First-principles data

## In$_{2}$B$_{5}$N$_{6}$P [R3m, no. 160]
r2SCAN+SOC results
formation energy per atom: -0.12 eV/atom

## Mg$_{6}$PtGa$_{2}$ [P$\bar{6}$2m, no. 189]
PET-OMat-S (machine-learned potential) results
formation energy per atom: -0.34 eV/atom

## Al$_{4}$P$_{3}$N [Pm$\bar{3}$m, no. 221]
PET-OMat-S (machine-learned potential) results
formation energy per atom: -0.20 eV/atom

## Ca$_{2}$In$_{3}$GaTe$_{8}$ [Pm, no. 6]
rSCAN results
remark: doubtful: it includes the strain energy of another functional's geometry
formation energy per atom: -0.81 eV/atom

## PdAg$_{2}$F$_{6}$ [P$\bar{3}$1m, no. 162]
PET-MAD-S 1.6 (machine-learned potential) results
formation energy per atom: -1.43 eV/atom

## Pb3SiGe4 [R3m]
r2SCAN meta-GGA results
formation energy per atom: 0.22 eV/atom

## SnGeTe$_{4}$ [P$\bar{4}$2c, no. 112]
GGA-PBEsol results
formation energy per atom: 0.00 eV/atom

## InGaTe$_{3}$ [Cmc2$_{1}$, no. 36]
r2SCAN+rVV10 results
remark: doubtful: it includes the strain energy of another functional's geometry
formation energy per atom: -0.37 eV/atom

## Ta$_{2}$CdC [P6$_{3}$/mmc, no. 194]
PET-MAD-S 1.6 (machine-learned potential) results
formation energy per atom: -0.39 eV/atom

## InGa$_{4}$P$_{3}$As$_{2}$ [Imm2, no. 44]
r2SCAN+D4 results
formation energy per atom: -0.45 eV/atom

## ScCl$_{2}$Br [C2/m, no. 12]
PET-OMAD-S+D3(BJ) (machine-learned potential) results
formation energy per atom: -2.17 eV/atom

## Nb$_{8}$AsP$_{7}$ [Cmm2, no. 35]
HSE06 hybrid DFT results
formation energy per atom: -1.14 eV/atom

## MgAgInAl [Cm, no. 8]
OFR2 results
formation energy per atom: -0.05 eV/atom

## Al$_{3}$PAs$_{2}$ [P6$_{3}$mc, no. 186]
GGA-PBEsol results
formation energy per atom: -0.47 eV/atom

## Hg$_{7}$S$_{5}$Se$_{2}$ [R3m, no. 160]
r2SCAN meta-GGA results
formation energy per atom: -0.23 eV/atom

## W5Cu [P4/mmm]
r2SCAN+SOC results
formation energy per atom: 0.22 eV/atom

## Ti$_{3}$Ru [Fm$\bar{3}$m, no. 225]
BEEF-vdW results
formation energy per atom: -0.29 eV/atom

## CrFe$_{2}$ZnN [P4/mmm, no. 123]
SCAN results
remark: doubtful: it includes the strain energy of another functional's geometry
formation energy per atom: -0.15 eV/atom

## K$_{3}$NaN$_{4}$Br$_{2}$ [Cm, no. 8]
PET-MAD-S 1.6 (machine-learned potential) results
formation energy per atom: -0.91 eV/atom

## NiPtAl$_{2}$ [P4/mmm, no. 123]
RPA@r2SCAN results
formation energy per atom: -0.77 eV/atom

## SrBiSbSnO$_{6}$ [R3, no. 146]
MACE-MPA-0 (machine-learned potential) results
formation energy per atom: -1.79 eV/atom

## W$_{2}$NbCN$_{2}$ [Imm2, no. 44]
GGA-PBEsol results
formation energy per atom: -0.50 eV/atom

## Nb$_{4}$Se$_{7}$S [P3m1, no. 156]
r2SCAN+D3(BJ) results
formation energy per atom: -0.99 eV/atom

## AgHg2BSe4 [I-4]
AM05 results
formation energy per atom: -0.13 eV/atom